Crystal  Symmetry  Case  Theory  Remark  Defect formation enthalpy ΔH_f [eV]
Ir5Ge7  I4mm  neutral Ge-on-Ir antisite (10-fold site), 36-atom cell, Ge-rich  MACE-MPA-0 (machine-learned potential)  -  0.58
W6Ti  R-3m  W_Ti^{0}, 28-atom supercell, Ti-rich conditions  r²SCAN+SOC  doubtful  0.32
ZnScMg2  P4mm  Mg_Zn^{0}, 32 atoms per supercell, pure elements as reference  SevenNet-0 (machine-learned potential)  doubtful: it relaxed to a cell whose proportions differ from the given one's by over 8%  0.61
BiGaIn6  P4/mmm  Ga_i^{0}, 32 atoms per supercell, pure elements as reference  MS0  doubtful: it includes the strain energy of another functional's geometry  0.25